Computed values

* wurtzite zinc sulfide: PBE (remark: doubtful: it includes the strain energy of another functional's geometry) formation energy -0.8 eV/atom [experiment: ZnS (sphalerite, F-43m): formation enthalpy = -202.9 kJ/mol (298 K)]